Calculations on CF3COOH adsorbed on Si(100)-(2×1), with one Cl on each dimer atom (coverage 0.85 per nm², intact) with rev-vdW-DF2//r²SCAN+rVV10 (remark: not checked against measurements; at best metastable, as a reacted form is lower in r2SCAN+rVV10) yield an adsorption energy (negative if bound) of -0.24 eV.